Simulation summary

DFT (r2SCAN) run on Sr2Ir3PdAs4 (space group P-4m2) finished: σ_abs/V for a small spherical nanoparticle in water at λ = 400–700 nm = 25 μm²/μm³, σ_abs/V for a small spherical nanoparticle in water at λ = 700–1350 nm = 6.6 μm²/μm³
DFT (r2SCAN) run on Ca-Mg-Zn compound CaMgZn (space group Pbcm) finished: σ_abs/V for a small spherical nanoparticle in water at λ = 400–700 nm = 24 μm²/μm³, σ_abs/V for a small spherical nanoparticle in water at λ = 700–1350 nm = 3.2 μm²/μm³
DFT (r2SCAN) run on Mg-Rh-Zn compound MgRh2Zn (space group P4/mmm) finished: σ_abs/V for a small spherical nanoparticle in water at λ = 400–700 nm = 23 μm²/μm³, σ_abs/V for a small spherical nanoparticle in water at λ = 700–1350 nm = 5.6 μm²/μm³
DFT (r2SCAN) run on Ba-Au-Ga compound Ba2Au3Ga (space group Pmm2) finished: σ_abs/V for a small spherical nanoparticle in water at λ = 400–700 nm = 29 μm²/μm³, σ_abs/V for a small spherical nanoparticle in water at λ = 700–1350 nm = 9.6 μm²/μm³
DFT (r2SCAN) run on HfZr3Al8 (space group R3m) finished: σ_abs/V for a small spherical nanoparticle in water at λ = 400–700 nm = 11 μm²/μm³, σ_abs/V for a small spherical nanoparticle in water at λ = 700–1350 nm = 3.5 μm²/μm³
DFT (r2SCAN) run on Ca-Mg-Al compound CaMg6Al (space group Amm2) finished: σ_abs/V for a small spherical nanoparticle in water at λ = 400–700 nm = 11 μm²/μm³, σ_abs/V for a small spherical nanoparticle in water at λ = 700–1350 nm = 1.7 μm²/μm³
DFT (r2SCAN) run on Sc-Ni-Au-In compound ScNiAuIn (space group F-43m) finished: σ_abs/V for a small spherical nanoparticle in water at λ = 400–700 nm = 21 μm²/μm³, σ_abs/V for a small spherical nanoparticle in water at λ = 700–1350 nm = 6.2 μm²/μm³
DFT (r2SCAN) run on ZnY4Se2S (space group P2/m) finished: σ_abs/V for a small spherical nanoparticle in water at λ = 400–700 nm = 28 μm²/μm³, σ_abs/V for a small spherical nanoparticle in water at λ = 700–1350 nm = 9.1 μm²/μm³